Calculated properties

| Compound | Symmetry | Theory | Calculated gap of one spin [eV] |
|---|---|---|---|
| BaScB2O6 | No. 148 | HSE | 7.13 |